Q: What does PBEsol give for rhombohedral Ge₄Si₃C in R3m?
A: The volume is 19 Å³/atom.

Task: estimate the PET-MAD-S 1.6 (machine-learned potential) result for monoclinic MgSn₂ZnTe₄ in P2/m.
Answer: volume 29 Å³/atom

Q: What does MACE-MPA-0 (machine-learned potential) give for cubic RuPtRhAl in F4̄3m?
A: The formation energy is -0.3 eV/atom.

Task: estimate the rev-vdW-DF2 result for Ni4Cu2InGa in I4/mmm (on the lattice of Pt4Cu2InGa).
Answer: magnetic moment 0.0 μB/atom